[r²SCAN] Na2HfReO6 (I4/m, #87): enthalpy of formation = -2.5 eV/atom
[r²SCAN] Ba6Y2PtRu3O18 (P3m1, #156): enthalpy of formation = -2.5 eV/atom
[r2SCAN+U] CrVO4 (Pmn21, #31): enthalpy of formation = -2.3 eV/atom
[r²SCAN] Y3Mg3CuAgGa (P-6, #174): enthalpy of formation = -0.4 eV/atom